[DFT (PBEsol)] SnSi2O6 (C222): effective mass of electrons = 0.62 m₀
[DFT (r2SCAN)] Ga5AlAs6 (C222): effective mass of electrons = 0.07 m₀
[DFT (PBE)] Sc3BiO4Se2 (Amm2): effective mass of electrons = 0.77 m₀
[rev-vdW-DF2] Ge4SeS3 (Pm): effective mass of electrons = 0.26 m₀